| formula | method | lattice parameter along the a axis [Å] | expt. |
|---|---|---|---|
| coloradoite (mercury telluride) | r2SCAN+D4 | 6.543 | a = 6.448 Å (coloradoite) |